Computed values

crystal  system  method  remark  isotropic 75As hyperfine parameter at the most spin-polarized atom in charge state 0 [MHz]
H interstitial adjacent to the Ga-terminated GaAs(001)/HfO₂ interface  2.5 Å into the GaAs from interface 2, the lower cation-terminated (001) face of GaAs against HfO2, bonded to 1 As at charge +1, bonded to 1 Ga at charge -1  HSE06  one site in one model; this method missed its lab check  90.2